cyclo[CH2CH2CH2CH2CH2] adsorbed on Mo(111) / rev-vdW-DF2 / longest C-C bond length within the adsorbate: 1.55 Å
Cp adsorbed on Ir(111) precovered with 5.8 O per nm², 1.03 nm² surface supercell / rev-vdW-DF2 / shortest bond from adsorbate C to surface Ir: 2.15 Å / longest C-C bond length within the adsorbate: 1.49 Å
amorphous InGaZnO4, Zn atom (bonded to 4 O; 3.98 Å from the defect) at interstitial H (charge -1; as H on metal; nearest metals Ga at 1.7 Å, Zn at 1.7 Å, Zn at 2.8 Å, Ga at 3.1 Å and Zn at 3.2 Å) / r²SCAN (remark: such values missed their lab check; a learned potential made the glass; usually not the lowest form at this charge) / quadrupole coupling C_Q of ⁶⁷Zn: -17.4 MHz / field-gradient asymmetry η: 0.50
bare tungsten(110), reaction Hf(OtBu)4 → C16H35HfO4* + H* (by C-H scission; Hf(OtBu)4 = tetrakis(tert-butoxo)hafnium) at a full inhibitor layer of pyridine (bound by pyridine → C5H4N* + ½ H2; 4.7 per nm²), less one molecule per cell,, 1.48 nm² surface unit cell / r2SCAN+rVV10 (remark: the inhibitors move aside, over an unknown barrier) / Bader charge of the reacting W atom at the transition state: 0.28 e / Bader charge of the reacting C atom at the transition state: -0.25 e / Bader charge of the reacting H atom at the transition state: -0.19 e
indium zinc oxide (amorphous, 1 In per 5 Zn), O atom (bonded to 2 In and 1 Zn; 2.86 Å from the defect) at an O vacancy holding two H (charge 0; as two H on metals; the missing O was bonded to 3 In; nearest metals In at 2.0 Å, In at 2.3 Å, In at 2.8 Å, Zn at 3.5 Å and Zn at 3.6 Å) / r²SCAN (remark: such values missed their lab check; a learned potential made the glass) / quadrupole coupling C_Q of ¹⁷O: 5.31 MHz / field-gradient asymmetry η: 0.41
gaseous GeHFCl2, name: dichlorofluorogermane / ωB97M-V//ωB97X-D3(BJ) / Cl 3p share of the extra electron's orbital in the relaxed anion: 36 % / Ge 4p share of the extra electron's orbital in the relaxed anion: 26 % / Ge 4s share of the extra electron's orbital in the relaxed anion: 24 % / H 1s share of the extra electron's orbital in the relaxed anion: 5 % / root-mean-square radius of the extra electron's orbital in the relaxed anion: 2.1 Å
amorphous In-Ga oxide (In:Ga = 3:1), O atom (neighbours Ga at 1.86 Å (which has 4 O), In at 2.11 Å (5 O), In at 2.12 Å (6 O); 3.4 Å from the defect) at an O vacancy holding one H (charge -1; as H on metal; the missing O was bonded to 3 In and 1 Ga; nearest metals Ga at 1.6 Å, In at 2.3 Å, In at 2.6 Å, In at 3.0 Å and In at 3.6 Å) / HSE06 on r2SCAN geometries (remark: such values missed their lab check; a learned potential made the glass; it may ionize in a larger cell; metals trap two of the electrons, and in HSE06 such forms are almost never as stable as charge +1) / quadrupole coupling C_Q of ¹⁷O: 4.84 MHz / field-gradient asymmetry η: 0.35
10-cation-layer rutile (P42/mnm) TiO2(001) slab in vacuum, clean surface / one-shot HSE06 on r2SCAN+rVV10 orbitals and geometries (remark: not checked against measurements; one-shot gaps come out too wide in this compound; the k-mesh can miss a band edge) / electron affinity (mean of both faces): 2.83 eV / computed band gap (counting any surface states): 4.2 eV
the gas-phase reaction Cu(OEt) → Cu(OH) + C2H4 / ωB97M-V//PBE0-D3(BJ) (remark: not checked against measurements) / reaction enthalpy at 298 K: 49.2 kJ/mol / Gibbs energy of reaction at 298 K and 1 bar: 6 kJ/mol / Gibbs energy of reaction at 500 K and 1 bar: -24 kJ/mol / Gibbs energy of reaction at 700 K and 1 bar: -54 kJ/mol
polar orthorhombic (Pca2_1) HfO2, La on 12.5% of cation sites, Ce on 6.25% of cation sites, compensating O vacancies on 3.12% of O sites, zero stress, single Hf26La4Ce2O62 SQS cell, homogeneous polarization switching with polar and spacer layers interchanged / r2SCAN+rVV10 (remark: not checked against measurements; the polar phase is strongly distorted) / switching barrier: 36.6 meV per formula unit / energy of the reversed state relative to the start, with the dopants left in place: 10.9 meV per formula unit / spontaneous polarization (half the charge switched along c): 30.4 μC/cm²
monoclinic hafnia (space group P2_1/c), silicon–vacancy defect pair (Si_Hf–V_O), charge -1, spin 1/2, on the O site with 3 Hf at a mean 2.08 Å, about C1 symmetry, nucleus: O with 3 Hf at 2.06 to 2.11 Å, 2.83 Å from the atom with the most spin / HSE06 / net p spin on the atom (in its PAW sphere): 0.018 electrons
La on the Hf sublattice paired with a missing O atom at the 180° ferroelectric domain wall on (100) in polar orthorhombic (Pca2₁) HfO2, with the tetragonal pattern reversed and the polar layers in register, charge +1, defect at (0, 0, 0) and (0.25, -0.25, -0.25) of the non-polar parent's cell, 3-fold O site, one defect per 51 Å² of wall, wall moving with oxygen crossing the cation plane / HSE06 on r2SCAN+rVV10 geometries (remark: not checked against measurements; the wall slides freely from some places; uncorrected for its images' field, which can attract the wall) / highest overall climb for the wall to pass the defect (easier direction): 1.179 eV / highest overall climb for the wall to pass the defect (harder direction): 1.417 eV